{"compound": "monoclinic hafnia", "space_group": "P2₁/c", "system": "interstitial Co, spin-polarized, total moment 2 μB at charge state +3 and 1 μB at charge state +2", "method": "r2SCAN", "remark": "the host also self-traps holes; such energies were too low in their lab check", "vertical hole photoionization energy of the defect in charge state +3 [eV]": 1.35}
{"compound": "bare Ir(111) surface", "system": "Cl atom (in Cl3OW; bonded to W, and to Ir of the surface; Cl-W 2.37 Å, Cl-surface Ir 2.45 Å) of reacted WOCl4 (split into Cl3OW (on Ir) and Cl (on Ir)), adsorbed at a surface density of 0.98 × 10¹⁴ per cm²", "method": "r2SCAN ΔSCF on r2SCAN+rVV10 geometries", "remark": "its lab check passed, but had no case like this; other products may be lower", "Cl 2p3/2 core-electron binding energy (CEBE) from E_F on a scale anchored to one measured line [eV]": 198.85}
{"compound": "gas-phase ligand-exchange reaction GaF₃ + SiH₂Cl₂ → GaClF₂ + SiH₂ClF", "method": "CCSD(T)//ωB97X-D3(BJ)", "remark": "not checked against measurements; its basis overbinds saddles with such heavy atoms, so the barrier is probably too low", "enthalpy barrier at 298 K with respect to the free reactants on the singlet potential energy surface [kJ mol⁻¹]": -30.2}
{"compound": "the gas-phase dissociative electron attachment e⁻ + SbMe2(NCO) → SbMe(NCO)⁻ + CH3", "method": "B2GP-PLYP-D3(BJ)//ωB97X-D3(BJ)", "remark": "not checked against measurements", "0 K thermochemical limit for the reaction [eV]": 0.99}
{"compound": "Ru(0001) with a quarter monolayer of atomic oxygen adsorbed at hcp hollows in a (2×2) arrangement", "system": "Mo atom (in ClMoO2; bonded to 2 O and Cl, and to O of the surface) of reacted MoO2Cl2 (split into ClMoO2 (on O and Ru) and Cl (on Ru)), adsorbed at a surface density of 0.99 × 10¹⁴ per cm²", "method": "r2SCAN ΔSCF on r2SCAN+rVV10 geometries", "remark": "not checked against measurements; other products may be lower; less sure for a transition metal in a compound", "chemical shift of the molybdenum 3d5/2 binding energy relative to Mo with 2 O and 2 Cl neighbours in MoO₂Cl₂ vapour, with the surface's pre-adsorption work function added [eV]": -4.48, "ΔE_initial(Mo 3d5/2) relative to Mo bonded to 2 O and 2 Cl in MoO₂Cl₂(g), after adding the work function Φ of the adsorbate-free surface [eV]": -0.54, "final-state (screening) part of the Mo 3d5/2 shift (relative to Mo bonded to 2 O and 2 Cl in gaseous MoO2Cl2, after adding the adsorbate-free surface's work function) [eV]": -3.94}
{"compound": "aqueous cleavage of the Si-O bond of Si(OSiH3)2(OH)-OSiH3 (a cluster model of SiO2) by water (helped by acetic acid)", "system": "microsolvated by 3 extra waters, 1 mol/L etchant, associative route", "method": "LC-ωPBE-D3(BJ)/SMD//B3LYP-D4", "remark": "this method missed its lab check", "Gibbs free energy of the reactant complex relative to the separated reactants at 25 °C [kJ mol⁻¹]": 14.7, "free energy of the Si–O bond-forming transition state TS1 relative to the isolated reactants at 25 °C [kJ mol⁻¹]": 63.6, "ΔG(separated reactants → intermediate adduct) at 25 °C [kJ mol⁻¹]": 53.8, "Gibbs free energy of TS2 (Si–O bond cleavage with 2 H transfers) relative to the separated reactants at 25 °C [kJ mol⁻¹]": 81.1, "Gibbs free energy of the product complex relative to the separated reactants at 25 °C [kJ mol⁻¹]": 29.5}
{"compound": "dehydrated surface of amorphous SiO₂ bearing strained, exposed Si centers and 1.4 free OH groups per square nanometer", "system": "HfCl4 adsorbed on a full inhibitor layer of aniline (bound by aniline → C6H6N* + H*; 1.4 per nm²), 1.45 nm² supercell", "method": "transition-state theory on r2SCAN+rVV10", "remark": "not checked against measurements; one patch of a glass that a learned potential made; the slab has a lower form; with estimated vibrations", "Arrhenius E_a for molecular desorption at 250 °C [eV]": 1.20, "log10 of the attempt frequency for molecular desorption in s⁻¹ at 250 °C": 18.0, "log10 k_des (k_des in s⁻¹) for desorption of the intact molecule at 150 °C": 3.8, "log10 k_des (k_des in s⁻¹) for desorption of the intact molecule at 250 °C": 6.5, "log10 k_des (k_des in s⁻¹) for desorption of the intact molecule at 350 °C": 8.3}
{"compound": "bare Co(0001)", "system": "surface Co atom (bonded to 9 Co, and to S of the adsorbate; level with the adsorbate-free surface's top heavy atom) beside reacted thiophene (rearranged), coverage 1.19 per nm²", "method": "PBEsol ΔSCF on r2SCAN+rVV10 geometries", "remark": "its lab check passed, but had no case like this; other products may be lower; about the mean of a spin-split line", "Co 2p3/2 binding energy shift relative to the substrate peak [eV]": -0.06}
{"compound": "diffusion of the interstitial C in bulk CsCl-type RhAl", "method": "RPBE", "remark": "not checked against measurements", "migration energy [eV]": 0.47}
{"compound": "bare Mo(110) surface", "system": "surface Mo atom (bonded to 10 Mo, and to 2 C and Mo of the adsorbate; 0.1 Å above the adsorbate-free surface's top heavy atom) beside intact adsorbed Mo(CO)6, adsorbed at a surface density of 0.89 × 10¹⁴ per cm²", "method": "PBEsol ΔSCF on r2SCAN+rVV10 geometries", "remark": "its lab check passed, but had no case like this; partly dissociated, with a bond stretched by over 18%", "Mo 3d5/2 core-electron binding energy (CEBE) from E_F on a scale anchored to one measured line [eV]": 227.91, "Mo 3d5/2 binding energy shift relative to the substrate peak [eV]": 0.01}
{"compound": "non-crystalline InGaZnO₄ formed by cooling at 3 kelvin per picosecond", "system": "Ga atom (neighbours O at 1.79, 1.84 and 1.86 Å; nearest metal Ga at 3.03 Å; 2.0 Å from the defect) at an O vacancy (charge +1; the missing O was bonded to 1 In and 2 Ga; nearest metals Ga at 1.8 Å, Ga at 2.0 Å, In at 2.5 Å, In at 3.2 Å and Ga at 3.7 Å)", "method": "r2SCAN", "remark": "not checked against measurements; a learned potential made the glass; this method's Ga and In couplings were 30 to 70% too small in two measured radicals; the isotropic part lacks core polarization; this form is never the stable one in HSE06", "⁶⁹Ga isotropic hyperfine coupling constant [MHz]": 532, "gallium-69 principal hyperfine value of least magnitude [MHz]": 491, "intermediate-magnitude principal value of the ⁶⁹Ga hyperfine tensor [MHz]": 494, "⁶⁹Ga hyperfine principal value (largest in magnitude) [MHz]": 611}
{"compound": "amorphous Al2O3 with 7.2 OH per nm²", "system": "reaction C6H4N3* + H2 → benzotriazole + H* at a full inhibitor layer of benzotriazole (bound by benzotriazole + OH* → C6H4N3* + H2O; 3.6 per nm²), 1.11 nm² cell", "method": "r2SCAN+rVV10", "remark": "one patch of a glass that a learned potential made; other bonds change too; the slab has a lower form", "d_TS(H–N) of the bond formed in the reaction [angstrom]": 1.26, "d_TS(H–Al) of the bond formed in the reaction [angstrom]": 1.79, "H-H separation in the transition state, bond broken in the reaction [angstrom]": 1.03, "d_TS(N–Al) of the bond cleaved in the reaction [angstrom]": 2.02, "TS imaginary frequency (lower bound) [cm-1]": 884, "ZPE contribution to the energy of the transition state measured from the separated reactants [eV]": 0.16}
{"compound": "wurtzite CoO(0001) with 5.7 bridging OH per nm² (a model of native cobalt oxide)", "system": "reaction MoO2Cl2 → MoO2Cl* + Cl* at a full inhibitor layer of acetic acid (bound by AcOH + OH* → C2H3O2* + H2O; 5.7 per nm²), 1.40 nm² supercell", "method": "r2SCAN+rVV10", "remark": "not checked against measurements; other bonds change too", "reaction energy from the separated reactants to the adsorbed products [eV]": 0.16}
{"compound": "the gas-phase reaction SnCl2(OH)2 → SnCl(OH)2 + Cl", "method": "ωB97M-V//PBE0-D3(BJ)", "BDE at 298 K [kJ mol⁻¹]": 358.9, "Gibbs free energy change of the reaction at 298 K and 1 bar [kJ mol⁻¹]": 319, "Gibbs free energy change of the reaction at 500 K and 1 bar [kJ mol⁻¹]": 292, "Gibbs free energy change of the reaction at 700 K and 1 bar [kJ mol⁻¹]": 264}
{"compound": "HCl adsorbed on Si(111) with monolayer OH termination of the top Si atoms", "system": "molecular adsorption, coverage 0.87 nm⁻²", "method": "RPA+rSE@PBEsol//r2SCAN+rVV10", "remark": "not checked against measurements; partly dissociated, with a bond stretched by over 18%; an idealized termination", "E_ad (negative values indicate attraction to the surface) [eV]": -0.40}
{"compound": "transition state in the aqueous cleavage of the B-F bond of [BF3-F]⁻ by OH⁻", "system": "3 further explicit waters, etchant at 1 mol/L, direct path with no adduct; at this point: B-O forms, B-F breaks and H transfer", "method": "ωB97M-V/SMD//B3LYP-D4", "remark": "continuum solvation is poor at so high a charge", "Wiberg bond index of the B–F bond to the leaving group": 0.17, "intrinsic atomic orbital (IAO) charge on the B center [e]": 1.12, "leaving-fluorine IAO charge [e]": -0.78, "Wiberg bond order of the B–O bond being formed": 0.21}